Simulation summary

At the HSE06 at r2SCAN's lattice level, substitutional Be in Si-I (-2 charge state, Td symmetry) shows an average distance between the defect Be and its 4 neighbouring Si atoms in a supercell of 64 lattice sites sampled at a single k-point of 2.211 Å.